{"formula": "thermal ALD of Ir on Ir(100) from Ir(MeCp)(chd), then H2", "case": "doses: 10 Pa for 2 s then 100 Pa for 10 s, with 5 s purges, chd: 1,3-cyclohexadiene", "xc": "a mean-field microkinetic model on rev-vdW-DF2 (worse than guessing on published processes)", "remark": "this model missed its lab check; the precursor already loosens a ligand as it lands; the model has no sink for the precursor's carbon, so any that stays limits growth; self-limited growth", "net Ir growth per cycle (300 °C) [atoms/nm²]": 0.58, "net Ir growth per cycle (400 °C) [atoms/nm²]": 1.4}